Within DFT (r2SCAN), YTa$_{2}$N$_{4}$ in Pnma is found to have a minimum matching area A$_{min}$ on diamond(001) for a misfit tolerance of 2% of 171 Å² and an epitaxial strain on diamond(001) (best simple lattice match) of 18.7 %.